Computed values

TiIrGe [Pnma, orthorhombic]
functional: DFT-r2SCAN
maximum ρλ over the transport axes: 22.6 ×10⁻¹⁶ Ω m²

CaAuBi [P6$_{3}$mc, hexagonal]
functional: r2SCAN+rVV10
maximum ρλ over the transport axes: 283 ×10⁻¹⁶ Ω m²

Hf$_{2}$PtP [P2$_{1}$/m, monoclinic]
functional: DFT-r2SCAN
maximum ρλ over the transport axes: 55.2 ×10⁻¹⁶ Ω m²

LaRh$_{3}$Ge$_{2}$ [P6/mmm, hexagonal]
functional: DFT-r2SCAN
maximum ρλ over the transport axes: 44.6 ×10⁻¹⁶ Ω m²

ScCo$_{4}$Sn$_{2}$Ge$_{4}$ [I$\bar{4}$2m, tetragonal]
functional: DFT-r2SCAN
maximum ρλ over the transport axes: 34.1 ×10⁻¹⁶ Ω m²

LaPd$_{6}$Sb$_{4}$ [P$\bar{6}$m2, hexagonal]
functional: DFT-r2SCAN
maximum ρλ over the transport axes: 28.3 ×10⁻¹⁶ Ω m²

Mg$_{2}$Ni$_{3}$Sn$_{2}$ [R3m, rhombohedral]
functional: DFT-r2SCAN
maximum ρλ over the transport axes: 13.7 ×10⁻¹⁶ Ω m²

YSi (yttrium monosilicide) [Pnma, orthorhombic]
functional: DFT-r2SCAN
maximum ρλ over the transport axes: 43.4 ×10⁻¹⁶ Ω m²